| Crystal | System | Theory | Remark | Result |
|---|---|---|---|---|
| gas-phase reaction SiBr(CH3)3 → Si(CH3)3 + Br | - | optB88-vdW//PBE0-D3(BJ) | not checked against measurements | reaction enthalpy at 298 K 404.0 kJ/mol |
| amorphous HfO2 surface bearing 6.7 OH groups per nm² | reaction O-H* + HfCp(NMe2)3 → O-Hf(C5H5)(NMe2)2* + HNMe2 (HfCp(NMe2)3 = (cyclopentadienyl)tris(dimethylamido)hafnium) at a full inhibitor layer of ethanethiol (bound by EtSH + OH* → C2H5S* + H2O; 3.3 per nm²), less one molecule per cell,, 1.19 nm² cell | HSE06-D3(BJ)//r2SCAN+rVV10 | not checked against measurements; a spectator ligand has slipped on or left its metal; one patch of a glass that a learned potential made | reaction energy (from the separated reactants to the adsorbed products) -1.14 eV |
| the reactant complex of the gas-phase reaction Ru(cyclo[CHCHCHCHN])(EtCp) + Si(OH)4 → Ru(cyclo[CHCHCHCHN])(OSi(OH)3) + EtCpH | singlet; second reactant: a molecular model of a silanol, in a model with no Si-H; surface modeled: silica; EtCpH: 1-ethylcyclopentadiene | ωB97M-V//ωB97X-D3(BJ) | not checked against measurements | enthalpy at 298 K relative to the separated reactants -51.1 kJ/mol |
| two-atom system of uncharged B and Al in free space | lowest electronic state found, spin-unrestricted | scalar-relativistic LDA | unlike r2SCAN's | net number of unpaired spins (0.7 Å apart) 0.00; net number of unpaired spins (0.8 Å apart) 0.00; net number of unpaired spins (0.9 Å apart) 0.00; net number of unpaired spins (1 Å apart) 0.00 |
| bismuth cluster (n = 4) on a bare AlN(10-10) substrate | lowest form found, unreacted with the surface | HSE06+D3(BJ)//r2SCAN+rVV10 | the same calculation in r2SCAN+rVV10 missed its lab check | binding energy per atom against isolated adatoms (positive if bound) 0.90 eV; binding energy per atom against free atoms (positive if bound) 3.21 eV; energy to split into adsorbed clusters of 2 and 2 atoms 0.75 eV |
| Cu2O(100) with a bridging OH density of 5.6 nm⁻², as a model of the native oxide on Cu | reaction Hf(NMe2)4 → Hf(NMe2)3* + NMe2* (Hf(NMe2)4 = tetrakis(dimethylamido)hafnium) at a full inhibitor layer of bis(dimethylamino)dimethylsilane (bound by SiMe2(NMe2)2 + H* → SiC4H12N* + C2H7N; 1.4 per nm²), 1.43 nm² cell, gas at 10 Pa | transition-state theory on rev-vdW-DF2//r2SCAN+rVV10 | not checked against measurements; from a constrained structure, not a true saddle; with estimated vibrations | log10 of the rate constant of the reaction from the adsorbed state in s⁻¹ (250 °C) -10.3 |
| amorphous Ta2O5 surface bearing 4.7 OH groups per nm² | reaction AcOH* → AcOH at a full inhibitor layer of acetic acid (bound by AcOH + OH* → C2H3O2* + H2O; 3.9 per nm²), 1.27 nm² cell | transition-state theory on r2SCAN+rVV10 | this method missed its lab check on layers' densities and losses; an unconfirmed saddle; one patch of a glass that a learned potential made; the loss may only thin the layer; the saddle may be that of another motion; the slab has a lower form; with estimated vibrations | log10 of the net rate per site in s⁻¹, ignoring competing reactions (150 °C) 1.1; log10 of the net rate per site in s⁻¹, ignoring competing reactions (250 °C) 3.5; log10 of the net rate per site in s⁻¹, ignoring competing reactions (350 °C) 5.1; log10 of the net rate per site in s⁻¹, ignoring competing reactions (450 °C) 6.3 |
| gas-phase DI channel e⁻ + MoOF2 → 2e⁻ + MoF2⁺ + O | - | B2GP-PLYP-D3(BJ)//ωB97X-D3(BJ) | not checked against measurements | thermochemical threshold energy at 0 K 15.69 eV |